DFT results

HISS run on Ti4AuZn (P4/mmm), point defect W_Ti (next to 8 Ti and 4 Zn), 1-in-16 replacement finished: density of states within about 0.4 eV of the Fermi level = 0.459 states/eV per atom